Calculated properties

With DFT-PBEsol, we obtain for trigonal ordered Cd₀.₇₅Hg₀.₂₅Se₀.₂₅S₀.₂₅Te₀.₅ (No. 156) a lattice constant a of 4.410 angstrom, a c lattice constant of 14.45 angstrom, a ρ of 6.168 g/cm3 and an avg. NN distance rNN of 2.650 angstrom.